Computed values

BaSrF4 (space group Pmn21) / DFT (PBE) / lattice constant a: 4.007 Å / lattice constant b: 6.606 Å / lattice constant c: 7.734 Å / density: 4.882 g/cm³ / mean distance to the nearest neighbour: 2.525 Å / shortest distance from Sr to its first shell of neighbours: 2.452 Å
Mn6N2NiPt (space group P4/mmm, no. 123), -2.4% isotropic strain within the (001) plane / DFT (LDA) / lattice constant a: 3.576 Å / lattice constant c: 7.407 Å / density: 10.72 g/cm³ / mean distance to the nearest neighbour: 1.949 Å / shortest distance from N to its first shell of neighbours: 1.788 Å / longest distance from N to its first shell of neighbours: 1.868 Å
CuPt-ordered AlAs2Ga (space group R3m, no. 160) / DFT (r2SCAN) / lattice constant a: 4.012 Å / lattice constant c: 19.65 Å / density: 4.485 g/cm³ / mean distance to the nearest neighbour: 2.455 Å / shortest distance from Ga to its first shell of neighbours: 2.457 Å / longest distance from Ga to its first shell of neighbours: 2.459 Å
HfMoN2 (space group P-6m2, no. 187) / DFT (PBE) / lattice constant a: 3.639 Å / lattice constant c: 4.446 Å / density: 9.851 g/cm³ / mean distance to the nearest neighbour: 2.101 Å / shortest distance from N to its first shell of neighbours: 2.101 Å / longest distance from N to its first shell of neighbours: 2.223 Å
CuAu-I ordered As2GaIn (space group P-4m2, no. 115), +1.6% isotropic strain within the (001) plane / DFT (r2SCAN) / lattice constant a: 4.221 Å / lattice constant c: 5.827 Å / density: 5.348 g/cm³ / mean distance to the nearest neighbour: 2.533 Å / shortest distance from In to its first shell of neighbours: 2.632 Å / longest distance from In to its first shell of neighbours: 2.632 Å
CGe2Si (space group P3m1, no. 156), P = 1.5 GPa / rev-vdW-DF2 / lattice constant a: 3.011 Å / lattice constant c: 8.219 Å / density: 4.771 g/cm³ / mean distance to the nearest neighbour: 2.056 Å / shortest distance from C to its first shell of neighbours: 1.844 Å / longest distance from C to its first shell of neighbours: 2.030 Å
GeO8Si3 (space group Immm, no. 71), +1.5% isotropic strain within the (010) plane / DFT (PBEsol) / lattice constant a: 5.545 Å / lattice constant b: 5.962 Å / lattice constant c: 6.130 Å / density: 4.669 g/cm³ / mean distance to the nearest neighbour: 1.794 Å / shortest distance from Si to its first shell of neighbours: 1.770 Å
Ga3InSb4 (space group Pm, no. 6), -1.5% axial strain in the [001] direction / DFT (PBE) / lattice constant a: 7.355 Å / lattice constant b: 4.480 Å / lattice constant c: 7.612 Å / density: 5.369 g/cm³ / mean distance to the nearest neighbour: 2.700 Å / shortest distance from Sb to its first shell of neighbours: 2.652 Å
N5Nb4Zr (space group R-3m, no. 166), P = 6 GPa / DFT (PBEsol) / lattice constant a: 3.104 Å / lattice constant c: 37.89 Å / density: 8.399 g/cm³ / mean distance to the nearest neighbour: 2.183 Å / mean distance from the Nb site to its 6 nearest neighbours: 2.182 Å
Li2O6OsTa (space group R3, no. 146) / DFT (PBE) / lattice constant a: 5.170 Å / lattice constant c: 13.73 Å / density: 7.540 g/cm³ / mean distance to the nearest neighbour: 1.975 Å / shortest distance from Li to its first shell of neighbours: 2.017 Å / longest distance from Li to its first shell of neighbours: 2.019 Å
O3PbSn (space group Amm2, no. 38), -1% axial strain in the [001] direction / DFT (PBE) / lattice constant a: 4.129 Å / lattice constant b: 5.865 Å / lattice constant c: 5.851 Å / density: 8.765 g/cm³ / mean distance to the nearest neighbour: 2.119 Å / shortest distance from Sn to its first shell of neighbours: 2.037 Å [experimental value: unstrained O3PbSn (phase not stated): density = 8.1 g/cm³]
Ni3N (space group P6322) / DFT (PBE) / lattice constant a: 4.616 Å / lattice constant c: 4.298 Å / density: 7.958 g/cm³ / mean distance to the nearest neighbour: 1.884 Å [experimental value: a = 4.622, c = 4.306 Å; Ni3N (hexagonal, P6322): density = 7.66 g/cm³]